(111) orthorhombic Rh<sub>8</sub>Sr<sub>3</sub>B<sub>6</sub> surface in #69, terminated by half a layer of Sr over Rh / r²SCAN / surface energy 1.71 J/m²
tetragonal Ga<sub>2</sub>CuAgSe<sub>4</sub> in #82, F at the Se position, in the growth that favours it most / r²SCAN with HSE06 band edges / formation energy with Fermi level at valence band top (charge +1) 0.71 eV / formation energy with Fermi level at valence band top (charge -1) 2.83 eV